DFT results

Calculations on an O atom (bonded to 2 In and 1 Zn; 2.78 Å from the defect) at interstitial H (charge -1; as H on metal; nearest metals In at 2.0 Å, In at 2.0 Å, Zn at 2.4 Å, Zn at 2.9 Å and In at 3.1 Å) in InGaZnO₄ in a low-density amorphous state at 5.53 g/cm³ with LAK on r²SCAN geometries (remark: such values missed their lab check; a learned potential made the glass; usually not the lowest form at this charge) yield an electric quadrupole coupling constant C_Q of the O-17 nucleus of 5.05 MHz. Calculations on an O atom (bonded to 3 Ga; 3.50 Å from the defect) at interstitial H (charge -1; as a hydroxyl; nearest metals Ga at 2.0 Å, Ga at 2.5 Å, Ga at 2.5 Å, Ga at 3.1 Å and Ga at 3.7 Å) in a-Ga₂O₃ with r2SCAN (remark: such values missed their lab check; a learned potential made the glass; metals trap two of the electrons, and in HSE06 such forms are almost never as stable as charge +1) yield an electric quadrupole coupling constant C_Q of the O-17 nucleus of 5.22 MHz and an EFG asymmetry parameter η of 0.33. Calculations on an O atom (bonded to 3 In; 2.93 Å from the defect) at an O vacancy holding two H (charge +2; as one H on metal and a hydroxyl; the missing O was bonded to 3 In; nearest metals In at 1.8 Å, In at 2.3 Å, In at 2.3 Å, In at 3.2 Å and In at 3.6 Å) in a-InGaZnO (In:Ga:Zn = 10:1:1) with r2SCAN (remark: such values missed their lab check; a learned potential made the glass) yield an electric quadrupole coupling constant C_Q of the O-17 nucleus of 5.89 MHz and an EFG asymmetry parameter η of 0.32. Calculations on an O atom (bonded to 1 In, 1 Ga and 1 Zn at 1.77 to 2.09 Å) in amorphous In-Ga-Zn oxide (In:Ga:Zn = 5:1:3) (defect-free, quenched sample 2) with r²SCAN with semicore states (remark: such values missed their lab check; a learned potential made the glass) yield an electric quadrupole coupling constant C_Q of the O-17 nucleus of 4.65 MHz. Calculations on an O atom (bonded to 1 In and 2 Ga; 3.64 Å from the defect) at interstitial H (charge -1; as a hydroxyl; nearest metals Ga at 2.4 Å, In at 2.5 Å, Ga at 2.8 Å, Ga at 2.9 Å and In at 3.0 Å) in a-InGaZnO (In:Ga:Zn = 1:2:1) with LAK on r²SCAN geometries (remark: such values missed their lab check; a learned potential made the glass; it may ionize in a larger cell; metals trap two of the electrons, and in HSE06 such forms are almost never as stable as charge +1; includes a lasting rearrangement of the glass) yield an electric quadrupole coupling constant C_Q of the O-17 nucleus of 4.54 MHz. With r2SCAN, we obtain for an O atom (bonded to 1 In, 1 Ga and 1 Zn at 1.82 to 2.13 Å) in a-InGaZnO (In:Ga:Zn = 3:1:2) (defect-free, melt-quenched sample 7) (remark: such values missed their lab check; a learned potential made the glass) an electric quadrupole coupling constant C_Q of the O-17 nucleus of 5.44 MHz and an EFG asymmetry parameter η of 0.31. Calculations on an O atom (bonded to 2 In and 2 Zn; 3.26 Å from the defect) at interstitial H (charge -1; as H on metal; nearest metals Zn at 1.7 Å, In at 2.0 Å, Zn at 2.5 Å, Ga at 3.1 Å and Zn at 3.1 Å) in amorphous In-Ga-Zn oxide (In:Ga:Zn = 1:1:2) with r2SCAN (remark: such values missed their lab check; a learned potential made the glass; usually not the lowest form at this charge) yield an electric quadrupole coupling constant C_Q of the O-17 nucleus of -3.93 MHz and an EFG asymmetry parameter η of 0.59. With r2SCAN, we obtain for an O atom (bonded to 3 In; 3.10 Å from the defect) at an O vacancy holding two H (charge 0; as two H on metals; the missing O was bonded to 3 In; nearest metals In at 1.9 Å, In at 2.2 Å, In at 2.3 Å, Zn at 2.9 Å and Zn at 3.2 Å) in a-InGaZnO (In:Ga:Zn = 4:2:3) (remark: such values missed their lab check; a learned potential made the glass; the sign means little, as η is near 1) an electric quadrupole coupling constant C_Q of the O-17 nucleus of 3.63 MHz and an EFG asymmetry parameter η of 0.90. Calculations on an O atom (bonded to 2 In, 1 Ga and 1 Zn; 2.68 Å from the defect) at an O vacancy (charge +2; the missing O was bonded to 1 In and 2 Ga; nearest metals In at 2.1 Å, Ga at 2.6 Å, Ga at 2.7 Å, Zn at 3.2 Å and In at 3.3 Å) in a-InGaZnO (In:Ga:Zn = 2:1:1) with HSE06 on r²SCAN geometries (remark: such values missed their lab check; a learned potential made the glass) yield an electric quadrupole coupling constant C_Q of the O-17 nucleus of -2.80 MHz. Calculations on an O atom (bonded to 3 Ga; 2.99 Å from the defect) at an O vacancy holding one H (charge +1; as H on metal; the missing O was bonded to 3 Ga; nearest metals Ga at 1.8 Å, Ga at 2.0 Å, Ga at 2.0 Å, Zn at 3.2 Å and Ga at 3.4 Å) in amorphous Ga-Zn mixed oxide with a molar Ga-to-Zn ratio of 5:1 with LAK on r²SCAN geometries (remark: such values missed their lab check; a learned potential made the glass; includes a lasting rearrangement of the glass) yield an electric quadrupole coupling constant C_Q of the O-17 nucleus of 2.63 MHz. With LAK on r²SCAN geometries, we obtain for an O atom (bonded to 1 In, 1 Ga and 1 Zn; 3.88 Å from the defect) at interstitial H (charge +1; as a hydroxyl; nearest metals In at 2.5 Å, In at 2.7 Å, In at 2.7 Å, In at 2.7 Å and Zn at 2.7 Å) in a-InGaZnO (In:Ga:Zn = 2:2:1) (remark: such values missed their lab check; a learned potential made the glass; includes a lasting rearrangement of the glass) an electric quadrupole coupling constant C_Q of the O-17 nucleus of 4.28 MHz. With HSE06 on r²SCAN geometries, we obtain for an O atom (bonded to 3 In and 1 Zn; 2.73 Å from the defect) at an O vacancy (charge +2; the missing O was bonded to 3 In and 1 Zn; nearest metals Zn at 2.1 Å, In at 2.4 Å, In at 2.6 Å, In at 2.7 Å and Zn at 2.8 Å) in amorphous In-Zn oxide (In:Zn = 1:1) (remark: such values missed their lab check; a learned potential made the glass) an electric quadrupole coupling constant C_Q of the O-17 nucleus of 3.08 MHz. Calculations on an O atom (bonded to 1 In, 1 Ga and 2 Zn; 2.77 Å from the defect) at interstitial H (charge +1; as a hydroxyl; nearest metals Zn at 2.5 Å, In at 2.5 Å, Zn at 2.8 Å, In at 2.8 Å and Zn at 2.8 Å) in amorphous In-Ga-Zn oxide (In:Ga:Zn = 1:3:6) with LAK on r²SCAN geometries (remark: such values missed their lab check; a learned potential made the glass) yield an electric quadrupole coupling constant C_Q of the O-17 nucleus of 2.82 MHz. Calculations on an O atom (bonded to 3 In; 3.65 Å from the defect) at interstitial H (charge +1; as a hydroxyl; nearest metals Ga at 2.4 Å, Ga at 2.5 Å, In at 2.5 Å, In at 2.6 Å and Ga at 3.1 Å) in amorphous In-Ga mixed oxide with a molar In-to-Ga ratio of 1:1 with r2SCAN (remark: such values missed their lab check; a learned potential made the glass) yield an electric quadrupole coupling constant C_Q of the O-17 nucleus of 4.72 MHz and an EFG asymmetry parameter η of 0.47. With LAK on r²SCAN geometries, we obtain for an O atom (bonded to 3 Ga and 1 Zn; 2.71 Å from the defect) at an O vacancy (charge +2; the missing O was bonded to 1 In, 1 Ga and 1 Zn; nearest metals Zn at 1.7 Å, Ga at 2.0 Å, In at 2.3 Å, Ga at 2.6 Å and Ga at 2.8 Å) in a-InGaZnO (In:Ga:Zn = 1:3:2) (remark: such values missed their lab check; a learned potential made the glass) an electric quadrupole coupling constant C_Q of the O-17 nucleus of 2.67 MHz. With r2SCAN, we obtain for an O atom (of a hydroxyl; neighbours In at 2.17 Å (which has 6 O), In at 2.21 Å (6 O), In at 2.34 Å (6 O); H at 1.007 Å; 1.01 Å from the defect) at interstitial H (charge -1; as a hydroxyl; nearest metals In at 2.4 Å, In at 2.6 Å, In at 2.7 Å, In at 2.8 Å and Ga at 3.1 Å) in amorphous In-Ga mixed oxide with a molar In-to-Ga ratio of 2:1 (remark: such values missed their lab check; a learned potential made the glass; metals trap two of the electrons, and in HSE06 such forms are almost never as stable as charge +1) an electric quadrupole coupling constant C_Q of the O-17 nucleus of -3.68 MHz and an EFG asymmetry parameter η of 0.72. Calculations on an O atom (bonded to 3 In; 2.87 Å from the defect) at an O vacancy (charge 0; the missing O was bonded to 2 In and 1 Ga; nearest metals In at 1.7 Å, In at 1.8 Å, Ga at 2.4 Å, In at 3.0 Å and Ga at 3.4 Å) in a-InGaZnO (In:Ga:Zn = 3:2:1) with LAK on r²SCAN geometries (remark: such values missed their lab check; a learned potential made the glass) yield an electric quadrupole coupling constant C_Q of the O-17 nucleus of 4.24 MHz. Calculations on an O atom (neighbours Ga at 1.83 Å (which has 4 O), Ga at 1.95 Å (5 O), In at 2.21 Å (6 O); 3.92 Å from the defect) at an O vacancy (charge 0; the missing O was bonded to 2 In, 1 Ga and 1 Zn; nearest metals Zn at 1.5 Å, In at 1.9 Å, Ga at 2.5 Å, In at 2.6 Å and Zn at 3.1 Å) in amorphous In-Ga-Zn oxide (In:Ga:Zn = 2:1:2) with r2SCAN (remark: such values missed their lab check; a learned potential made the glass; the sign means little, as η is near 1) yield an electric quadrupole coupling constant C_Q of the O-17 nucleus of 4.20 MHz and an EFG asymmetry parameter η of 0.98. With HSE06 on r²SCAN geometries, we obtain for an O atom (of a hydroxyl; neighbours Ga at 1.89 Å (which has 4 O), Zn at 2.05 Å (3 O), Zn at 2.26 Å (5 O); H at 0.976 Å; 0.98 Å from the defect) at interstitial H (charge -1; as a hydroxyl; nearest metals Zn at 2.4 Å, Zn at 2.5 Å, Ga at 2.5 Å, Ga at 2.8 Å and In at 3.2 Å) in a-InGaZnO (In:Ga:Zn = 1:1:4) (remark: such values missed their lab check; a learned potential made the glass; it may ionize in a larger cell; metals trap two of the electrons, and in HSE06 such forms are almost never as stable as charge +1; includes a lasting rearrangement of the glass) an electric quadrupole coupling constant C_Q of the O-17 nucleus of -5.34 MHz and an EFG asymmetry parameter η of 0.45. With HSE06 on r²SCAN geometries, we obtain for an O atom (bonded to 3 Ga at 1.81 to 1.94 Å) in a-InGaZnO (In:Ga:Zn = 1:4:1) (defect-free, melt-quenched sample 1) (remark: such values missed their lab check; a learned potential made the glass) an electric quadrupole coupling constant C_Q of the O-17 nucleus of 4.95 MHz. Calculations on an O atom (bonded to 2 In and 2 Zn at 1.96 to 2.30 Å) in amorphous In-Zn oxide (In:Zn = 1:5) (defect-free, quenched sample 2) with r²SCAN with semicore states (remark: such values missed their lab check; a learned potential made the glass) yield an electric quadrupole coupling constant C_Q of the O-17 nucleus of 1.67 MHz. Calculations on an O atom (bonded to 3 In; 3.16 Å from the defect) at an O vacancy (charge 0; the missing O was bonded to 2 In and 2 Zn; nearest metals In at 1.4 Å, Zn at 2.2 Å, Zn at 2.6 Å, Zn at 2.6 Å and In at 2.7 Å) in a-InGaZnO (In:Ga:Zn = 5:1:6) with r2SCAN (remark: such values missed their lab check; a learned potential made the glass) yield an electric quadrupole coupling constant C_Q of the O-17 nucleus of 4.75 MHz and an EFG asymmetry parameter η of 0.34. With r2SCAN, we obtain for an O atom (bonded to 2 In and 2 Ga; to 2 In and 1 Ga without the defect; 3.99 Å from the defect) at an O vacancy holding two H (charge +2; as one H on metal and a hydroxyl; the missing O was bonded to 1 In and 2 Ga; nearest metals Ga at 1.8 Å, In at 2.1 Å, Ga at 2.2 Å, In at 3.3 Å and Ga at 3.6 Å) in amorphous In-Ga mixed oxide with a molar In-to-Ga ratio of 1:2 (remark: such values missed their lab check; a learned potential made the glass; the structure isn't a minimum in HSE06) an electric quadrupole coupling constant C_Q of the O-17 nucleus of 3.15 MHz and an EFG asymmetry parameter η of 0.43. Calculations on an O atom (bonded to 1 In and 2 Ga; 3.60 Å from the defect) at interstitial H (charge -1; as a hydroxyl; nearest metals In at 2.7 Å, In at 2.7 Å, In at 3.0 Å, In at 3.3 Å and In at 3.5 Å) in amorphous In-Ga-Zn oxide (In:Ga:Zn = 3:1:1) with LAK on r²SCAN geometries (remark: such values missed their lab check; a learned potential made the glass; it may ionize in a larger cell; metals trap two of the electrons, and in HSE06 such forms are almost never as stable as charge +1) yield an electric quadrupole coupling constant C_Q of the O-17 nucleus of 4.25 MHz.